Simulation summary

amorphous InGaZnO4 generated with a cooling rate of 270 K/ps, Ga atom (neighbours O at 1.87, 1.88 and 1.91 Å; H at 1.52 Å; nearest metal Ga at 2.89 Å; 1.52 Å from the defect) at interstitial H (charge -1; as H on metal; nearest metals Ga at 1.5 Å, Zn at 2.5 Å, In at 2.6 Å, Zn at 2.9 Å and In at 3.3 Å)
functional: LAK ΔSCF on r2SCAN geometries
remark: not checked against measurements; a learned potential made the glass; usually not the lowest form at this charge; without the cell's charged background, about 0.2 eV higher per unit of positive charge
E_B(Ga 2p) − ⟨E_B(Ga 2p, defect-free film)⟩: -0.15 eV